Simulation summary

tetragonal tungsten digermanide (WGe₂) (space group I4/mmm), neutral Ge vacancy, 48-atom cell / DFT-PBEsol / mean outward shift of the defect site's first shell of neighbours: -0.070 Å / largest shift of a host atom: 0.377 Å
tetragonal ordered Hg₀.₂₅Zn₀.₇₅S (space group P-4m2), neutral Zn vacancy (site 1 of 2), under +1.2% of biaxial strain in the (001) plane (on the ordered crystal's own axes), 32-atom cell / DFT-PBEsol / mean outward shift of the defect site's first shell of neighbours: -0.083 Å / largest shift of a host atom: 0.118 Å
rhombohedral Mg3 O1 Se5 Zn3 (space group R3), neutral Se vacancy (site 2 of 3), 24-atom cell / DFT-PBEsol / mean outward shift of the defect site's first shell of neighbours: -0.332 Å / largest shift of a host atom: 0.680 Å
trigonal Cs1 O8 P2 Sb1 (space group P-3), neutral O vacancy (4-fold site), 36-atom cell / DFT-r2SCAN / mean outward shift of the defect site's first shell of neighbours: -0.117 Å / largest shift of a host atom: 0.117 Å
hexagonal ordered Ge₀.₇₅Si₀.₂₅ (space group P6₃mc), neutral Si vacancy, 32-atom cell / DFT-PBE / mean outward shift of the defect site's first shell of neighbours: -0.130 Å / largest shift of a host atom: 0.484 Å
monoclinic Al6 Ti1 W1 (space group C2/m), neutral antisite Ti on the Al sublattice (next to 8 Al, 2 Ti and 2 W), 24-atom cell / DFT-r2SCAN / mean outward shift of the defect site's first shell of neighbours: 0.011 Å / largest shift of a host atom: 0.107 Å
GeSi3O8 (space group C2/m), neutral Si vacancy (site 1 of 2), 36-atom cell / DFT-PBEsol / mean outward shift of the defect site's first shell of neighbours: 0.108 Å / largest shift of a host atom: 0.142 Å
3C-silicon carbide (space group F-43m), neutral antisite C on the Si sublattice, 54-atom cell / DFT-r2SCAN / mean outward shift of the defect site's first shell of neighbours: -0.183 Å / largest shift of a host atom: 0.183 Å
monoclinic Li1 N3 Na2 O6 (space group Cm), neutral Na vacancy, 24-atom cell / DFT-PBEsol / mean outward shift of the defect site's first shell of neighbours: 0.175 Å / largest shift of a host atom: 0.901 Å
β-silicon nitride, neutral N vacancy (site 1 of 2), 28-atom cell / DFT-PBEsol / mean outward shift of the defect site's first shell of neighbours: -0.103 Å / largest shift of a host atom: 0.202 Å
tetragonal ordered Hf₀.₅Zr₀.₅N (space group P4/nmm), neutral Hf vacancy, 32-atom cell / DFT-PBEsol / mean outward shift of the defect site's first shell of neighbours: 0.078 Å / largest shift of a host atom: 0.083 Å
cubic C6 Cs2 Ir1 Li1 N6 (space group Fm-3m), neutral Cs vacancy, 32-atom cell / DFT-PBEsol / mean outward shift of the defect site's first shell of neighbours: 0.031 Å / largest shift of a host atom: 0.101 Å